Calculated properties

* HfB2 (hafnium boride) in P6/mmm, no. 191, AlB2-type structure, in tension along [0001], other stresses relaxed: DFT (r2SCAN) d(Hf–B) of the most stretched bond at tensile strain ε = 12.5% 2.647 Å, d(Hf–B) of the most stretched bond at tensile strain ε = 15% 2.676 Å, d(Hf–B) of the most stretched bond at tensile strain ε = 17.5% 2.706 Å, d(Hf–B) of the most stretched bond at tensile strain ε = 20% 2.737 Å, d(Hf–B) of the most stretched bond at tensile strain ε = 22.5% 2.768 Å, d(Hf–B) of the most stretched bond at tensile strain ε = 25% 2.800 Å